formula & symmetry & theory & volume [Å^3/atom] \\
\hline
Sn4Ge7Si & P3m1 & PET-OMAD-S (machine-learned potential) & 26.3 \\